DFT results

Q: What does HSE06 give for Si on Al's site next to a vacancy of O in θ-Al2O3 (C2/m) (charge 0, spin 1/2, on the Al site with 4 O at a mean 1.77 Å and the O site with 3 Al at a mean 1.79 Å, about C1 symmetry, nucleus: Al with 3 O at 1.81 to 1.87 Å and 1 Si at 2.45 Å, 2.99 Å from the atom with the most spin)?
A: The ²⁷Al C_Q is -7.34 MHz, the η is 0.55, the Voronoi spin population of the atom is 0.228 electrons, the integrated s spin density inside the atomic PAW sphere is 0.006 electrons, the p-orbital spin population in the atom's PAW sphere is 0.045 electrons and the d contribution to the site's PAW-sphere spin magnetisation is 0.023 electrons.

Q: What does DD-PBE0 on HSE06 geometries give for the Ga(Al)-v(Al) complex in AlN (aluminum nitride) (charge -2, spin 1/2, about Cs symmetry, nucleus: Al with 4 N at 1.80 to 1.93 Å, 3.8 Å from the atom with the most spin, mean of 2 alike)?
A: The ²⁷Al C_Q is -8.87 MHz and the Voronoi spin population of the atom is 0.000 electrons.

Q: What does DD-PBE0 on HSE06 geometries give for the Al(Ge)-Si(Ge) complex in rutile GeO2 (P4_2/mnm) (charge 0, spin 1/2, about Cs symmetry, nucleus: Al with 6 O at 1.84 to 2.01 Å, part of the defect, 2.01 Å from the atom with the most spin)?
A: The ²⁷Al C_Q is -4.68 MHz and the Voronoi spin population of the atom is -0.006 electrons.